Ga3PAsSb (P3m1), Te_Sb, 1 in 4
functional: PBE
a-axis lattice constant: 4.143 angstrom
unit cell dimension c: 10.15 angstrom
mean dopant–neighbour distance over the 4 closest atoms: 2.731 angstrom
volume change per atom: 1.358 %

Pd4GeSi3 (Pm)
functional: LDA
remark: doubtful: it includes the strain energy of another functional's geometry
enthalpy of formation: -0.59 eV per atom